Task: estimate the PBEsol-1/2 on O 2p and Zn 3d result for wurtzite zinc oxide [P6_3mc] (shells: O 2p Zn 3d).
Answer: difference between the direct and fundamental band gaps (PBEsol-1/2 on O 2p and Zn 3d) 0.00 eV